Calculated properties

Calculations on HCOOH(ads) → CHOH(ads) + O(ads) on chd-precovered (1.2 nm⁻²) Ru(101̄5) (1.69 nm² cell, chd: 1,3-cyclohexadiene) with RPBE//rev-vdW-DF2 (remark: the clean surface was searched harder than the layer; the clean surface's cell may differ in width) yield a transition-state energy relative to that on the clean surface, both referenced to the gas phase of 0.04 eV.